Calculated properties

formula & space group & functional & result & measured \\
\hline
CuAlOSe & P4/nmm & r2SCAN meta-GGA & density 5.68 g/cm³; energy above competing phases 447 meV/atom; cohesive energy 4.44 eV/atom; states at Fermi level 0.22 per eV per atom & - \\
K2Ce2Se5 & Cmce & r2SCAN+rVV10 & density 4.94 g/cm³; energy above competing phases 55 meV/atom; cohesive energy 4.43 eV/atom & - \\
Cu5FeO8 & F-43m & r2SCAN+U & density 5.90 g/cm³; energy above competing phases 84 meV/atom & - \\
Mn2Ti3O8 & C2/m & r2SCAN+U & density 4.29 g/cm³; energy above competing phases 35 meV/atom & - \\
LiGdO2 & Pnma & r2SCAN meta-GGA & density 6.30 g/cm³; energy above competing phases -1 meV/atom; cohesive energy 5.89 eV/atom & - \\
ThSe2 & Pnma & r2SCAN+rVV10 & density 8.48 g/cm³; energy above competing phases -91 meV/atom; cohesive energy 5.96 eV/atom & density 8.5 g/cm³ \\
Ca4Te3Se & P-4m2 & r2SCAN+rVV10 & density 3.56 g/cm³; energy above competing phases 302 meV/atom; cohesive energy 4.11 eV/atom & - \\
Y6MnBi2 & P-62m & r2SCAN+rVV10 & density 6.43 g/cm³; energy above competing phases -48 meV/atom; cohesive energy 4.43 eV/atom; states at Fermi level 0.31 per eV per atom & - \\
Ag2HgSnTe3S & Cm & r2SCAN+rVV10 & density 6.44 g/cm³; energy above competing phases 46 meV/atom; cohesive energy 2.81 eV/atom & - \\
CuMnO3F & C2/m & r2SCAN+U+rVV10 & density 5.44 g/cm³; energy above competing phases 155 meV/atom; states at Fermi level 0.09 per eV per atom & - \\
Cd2Zn2TeSe3 & C2 & r2SCAN meta-GGA & density 5.53 g/cm³; energy above competing phases 27 meV/atom; cohesive energy 2.60 eV/atom & - \\
lithium trisilicate (Li2Si3O7) & Pbcm & r2SCAN meta-GGA & density 2.44 g/cm³; energy above competing phases 1 meV/atom; cohesive energy 5.97 eV/atom & - \\